Within PBE0, a neutral As vacancy (next to 3 Al and 1 In) in InGaAlAs3 (P3m1) (24-atom cell) (remark: doubtful) is found to have a total spin moment m_s of the cell of 0.500 μ_B and a largest atomic spin magnetic moment of 0.063 μ_B.
A neutral Al vacancy (next to 1 As and 3 Sb) in Ga2Al2As3Sb (R3m) (32-atom cell) was studied in DFT-PBE (remark: doubtful), where its total spin moment m_s of the cell equals 0.175 μ_B and its largest atomic spin magnetic moment equals 0.029 μ_B.
Hf substituting for Ta (site 3 of 3) in Ta3VO10 (Amm2) (1 in 9) was studied in r2SCAN+rVV10, where its total spin moment m_s of the cell equals 1 μ_B and its largest atomic spin magnetic moment equals 0.235 μ_B.
Within DFT-PBE, Sn substituting for As (site 2 of 2) in In6P3As2Sb (P3m1) (1 in 6) (remark: doubtful) is found to have a total spin moment m_s of the cell of 0.000 μ_B and a largest atomic spin magnetic moment of 0.000 μ_B.
Within DFT-PBE, K replacing Sr (KSr) in matlockite-type SrFCl (1 in 8) is found to have a total spin moment m_s of the cell of 1 μ_B and a largest atomic spin magnetic moment of 0.125 μ_B.
A neutral Cu-on-Al antisite (CuAl) in rhombohedral Cu2InAlO4 (R-3m) (32-atom cell) was studied in DFT-PBE (remark: doubtful), where its total spin moment m_s of the cell equals 0.123 μ_B and its largest atomic spin magnetic moment equals 0.064 μ_B.
F substituting for O in Li2CuO2 (Immm) (25% F) was studied in WC, where its total spin moment m_s of the cell equals 1 μ_B and its largest atomic spin magnetic moment equals 0.326 μ_B.
Ta replacing W (TaW) (site 4 of 4) in trigonal ordered WS1.75Te0.25 (P3m1) (1 in 12) was studied in PBE+D3(BJ) (remark: doubtful), where its total spin moment m_s of the cell equals 0.132 μ_B and its largest atomic spin magnetic moment equals 0.027 μ_B.
Neutral interstitial B (B_i) in alpha-FeSi2 (24-atom cell) was studied in DFT-r2SCAN (remark: doubtful), where its total spin moment m_s of the cell equals 2.544 μ_B.
A neutral Sc vacancy (site 1 of 3) in Sc5InN6 (P-3m1) (36-atom cell) was studied in DFT-HSE06 (remark: doubtful), where its total spin moment m_s of the cell equals 0.500 μ_B and its largest atomic spin magnetic moment equals 0.091 μ_B.
Zn replacing Ga (ZnGa) in GaN (1 in 18) was studied in DFT-PBE (remark: doubtful), where its total spin moment m_s of the cell equals 0.300 μ_B and its largest atomic spin magnetic moment equals 0.042 μ_B.
Within WC, In replacing Sr (InSr) in cubic SrF2 (Fm-3m) (1 in 8) is found to have a total spin moment m_s of the cell of 1 μ_B and a largest atomic spin magnetic moment of 0.342 μ_B.